[PET-OMat-S (machine-learned potential)] Hf2NiAg3 (space group P4mm, tetragonal) (remark: without LO-TO splitting): highest-frequency Γ mode without LO–TO splitting = 179 cm^-1
[r2SCAN meta-GGA] Ge5Si2C (space group Cmm2, orthorhombic), neutral carbon vacancy, 32-atom supercell: greatest distance moved by any host atom = 1.782 Å